Calculated properties

## amorphous phase of In-Ga-Zn-O with 4:1:1 cation stoichiometry, O atom (bonded to 2 In and 1 Ga; 1.66 Å from the defect) at interstitial H (charge +1; as a hydroxyl; nearest metals In at 2.7 Å, In at 2.8 Å, In at 2.9 Å, In at 3.0 Å and In at 3.1 Å)
LAK on r²SCAN geometries results
remark: such values missed their lab check; a learned potential made the glass; includes a lasting rearrangement of the glass
¹⁷O quadrupole coupling C_Q (eQV_zz/h): 2.69 MHz

## product complex of the gas-phase ligand exchange TiI4 + Al(N(CH3)2)3 → Ti(N(CH3)2)I3 + Al(N(CH3)2)2I, singlet
ωB97X-D3(BJ) results
entropy relative to the separated reactants at 298 K and 1 bar: -212.2 J/(mol K)
Ti–N bond length (additional bond between the reactants): 2.12 angstrom
Ti–N Mayer BO (additional inter-reactant bond): 0.67
net charge of the first reactant fragment from Hirshfeld population analysis: -0.15 e

## amorphous phase of In-Ga-Zn-O with 1:2:1 cation stoichiometry, Ga atom (with a share of the trapped electrons; neighbours O at 1.86, 1.90 and 1.91 Å; nearest metal In at 2.60 Å; 3.02 Å from the defect) at an O vacancy holding one H (charge -1; as H on metal; the missing O was bonded to 1 In, 1 Ga and 1 Zn; nearest metals Ga at 1.7 Å, In at 2.1 Å, Zn at 2.5 Å, Ga at 2.9 Å and Ga at 3.1 Å)
r2SCAN results
remark: not checked against measurements; a learned potential made the glass; it may ionize in a larger cell; metals trap two of the electrons, and in HSE06 such forms are almost never as stable as charge +1; without the cell's charged background, about 0.2 eV higher per unit of positive charge; with the core hole its sign may differ
initial-state contribution to the Ga 1s binding energy shift from the average over Ga atoms in the defect-free film: -0.39 eV
initial-state Ga 1s core-level shift (CLS) from the same atom's binding energy in the pristine structure: -0.10 eV

## F in place of one Si atom 0.4 Å below the Si-terminated ZrSi2(021) surface, axes c < a < b, F relaxes off the site
BEEF-vdW on rescaled rev-vdW-DF2 geometries results
remark: the same calculation in rev-vdW-DF2 missed its lab check on pure metals
substitution energy of F for Si (F referenced to gas-phase HF minus ½ H2, Si to solid Si): -1.12 eV
E_segr from a like site at 5.3 Å depth to this site (negative if exothermic): -2.84 eV

## gas-phase reaction CoCl(CO)4 → Co(CO)4 + Cl
a collision-limit estimate on r²SCAN-D4//PBE0-D3(BJ) results
remark: not checked against measurements; a ground state's spin is unsure
maximum possible log10 k∞ at 200 °C, k∞ in s⁻¹: -9.8
maximum possible log10 k∞ at 300 °C, k∞ in s⁻¹: -5.1
maximum possible log10 k∞ at 400 °C, k∞ in s⁻¹: -1.8

## La,Ga-codoped polar orthorhombic (Pca2_1) Hf0.5Zr0.5O2 with La on 3.12% and Ga on 3.12% of the cation sites and compensating vacancies on 1.56% of the O sites, stress-free, one quasi-random Hf15Zr15LaGaO63 cell, uniform polarization reversal with the polar and spacer layers swapping roles
HSE06 on r²SCAN+rVV10 geometries results
remark: not checked against measurements; the band's highest image may be no saddle; may be too low, as this method's own top may lie elsewhere; another path to the same state is lower
energy barrier for polarization reversal: 37.4 meV per formula unit

## L10 PtZn [P4/mmm], r2SCAN structure
LAK results
average Fermi velocity: 12.9 ×10⁵ m/s

## bare W(110), MoCl5 adsorbed on a full inhibitor layer of pentanenitrile (bound by BuCN → C5H8N* + ½ H2; 2.7 per nm²), less one molecule per cell,, 1.48 nm² cell, gas at 10 Pa
transition-state theory on optB88-vdW//r²SCAN+rVV10 results
remark: not checked against measurements; its electronic state is in doubt; with estimated vibrations
log10 of the fractional coverage of physisorbed or chemisorbed intact molecules in equilibrium with the gas at 400 °C, not counting reactions: 0.0